Calculated properties

- triclinic C7H9CoNO7 [P-1, no. 2]: r2SCAN+U+rVV10 electrons per atom (filled shells, N 2p) 3.6, band centre from the valence band top (filled shells, N 2p) -4.66 eV, electrons per atom (filled shells, H 1s) 0.5, band centre from the valence band top (filled shells, H 1s) -6.93 eV, electrons per atom (filled shells, Co 3d) 7.2, band centre from the valence band top (filled shells, Co 3d) -2.20 eV